Calculated properties

formula & system & theory & remark & result \\
\hline
uncovered (110) face of molybdenum & C atom (bonded to 3 H and C; one of 3 alike) of intact adsorbed (3-aminopropyl)triethoxysilane, coverage 0.65 per nm² & RPBE ΔSCF on r2SCAN+rVV10 geometries & not checked against measurements; the hole is probably overscreened in this small cell & core-level C 1s binding-energy shift (relative to C bonded to 3 H and C in gaseous APTES, after adding the adsorbate-free surface's work function) -0.17 eV \\
amorphous In-Zn oxide (In:Zn = 2:1) & Zn atom (bonded to 4 O; 3.18 Å from the defect) at interstitial H (charge -1; as a hydroxyl; nearest metals Zn at 2.3 Å, Zn at 2.4 Å, Zn at 2.7 Å, In at 2.7 Å and In at 3.0 Å) & DFT (r2SCAN) & such values missed their lab check; a learned potential made the glass; it may ionize in a larger cell; metals trap two of the electrons, and in HSE06 such forms are almost never as stable as charge +1 & ⁶⁷Zn NQCC (C_Q) 13.0 MHz; quadrupolar asymmetry parameter η_Q 0.79 \\